DFT results

tetragonal H4 Ni1 Rb2 in No. 139 | HSE06 | calculated energy band gap: 2.98 eV